Computed values

Crystal & System & Method & Remark & Result \\
\hline
hydroxylated monoclinic HfO2(001), with 7.6 bridging OH per nm², after replacing 0.9 OH per nm² by F & reaction OH(surface) + 1/2 F2(g) → F(surface) + 1/2 O2(g) + 1/2 H2(g), 1.05 nm² cell & r²SCAN+rVV10 & not checked against measurements & mean reaction energy (from zero up to this coverage) -0.79 eV \\
HCl-covered MgO(100) (11.4 HCl/nm², initially bare) & reaction HCl(g) → HCl(surface, split or whole), 1.41 nm² cell & r²SCAN+rVV10 & not checked against measurements; a rebuilt layer, which a real surface needn't reach & mean reaction energy (from zero up to this coverage) -1.25 eV; mean reaction energy (from 8.5 per nm² up to this coverage) -1.07 eV \\
TiN(100), starting from the clean surface, with 5.6 N per nm² each exchanged for 3 F & reaction N(surface) + 3 HF(g) → 3 F(surface) + NH3(g), 0.71 nm² cell & r²SCAN+rVV10 & not checked against measurements; a rebuilt layer, which a real surface needn't reach & mean reaction energy (from zero up to this coverage) -3.83 eV; mean reaction energy (from 2.8 per nm² up to this coverage) -4.19 eV \\
Cl/AlN(101̄0) with 2.2 Cl atoms nm⁻² adsorbed on the originally clean surface & reaction Cl(g) → Cl(surface), 0.93 nm² cell & rev-vdW-DF2//r²SCAN+rVV10 & not checked against measurements & mean reaction energy (from zero up to this coverage) -3.14 eV \\